compound  symmetry  theory  bulk modulus [GPa]
GaKH2  Cmcm  PET-OMat-S (machine-learned potential)  19